Calculated properties

At the DFT-r2SCAN level, gold at the Σ9 (221)[1-10] symmetric tilt grain boundary in bcc molybdenum (preferred segregation site, areal solute density 1/0.89 nm⁻²) shows a distance from the Au solute to the nearest Mo atom of 2.60 Å, a net Bader charge of the Au solute of -1.26 e and a volume of the Voronoi polyhedron around the Au solute of 16.9 Å³.